DFT results

LDA predicts that In2Ge4O11 (P-1) (remark: doubtful) has a harmonic mean of the directional hole effective masses of 5.490 m₀.